Calculated properties

When the reaction O-SiMe3* + Hf(NEtMe)4 → O-Hf(NEtMe)3* + SiMe3(NEtMe) (inhibitor's displacement; following O-H* + SiMe3(NMe2) → O-SiMe3* + HNMe2; the grafted Si is bonded to one O of the surface) on SiO2(101) surface (α-cristobalite) bearing 4.9 OH/nm² as single silanols (1.63 nm² surface cell) is calculated with r2SCAN+rVV10 (remark: not checked against measurements; includes a rearrangement after desorption; other bonds change too), the desorption energy of the gaseous product is -1.03 eV.